| Formula | Space group | Functional | Volume per atom [Å^3/atom] |
|---|---|---|---|
| AgH2OCl | Pmma, #51 | r2SCAN | 14 |